{"formula": "Sc₈BiSbTe₆", "sg": "Fmm2, orthorhombic", "case": "+1% uniaxial strain parallel to [010]", "xc": "DFT-PBEsol", "electronic density of states near the Fermi level (within about 0.4 eV) [states/eV per atom]": 0.675, "strain-induced change in total energy [meV atom⁻¹]": 0.529, "stress along the uniaxial loading direction (positive for tension) [GPa]": 0.546}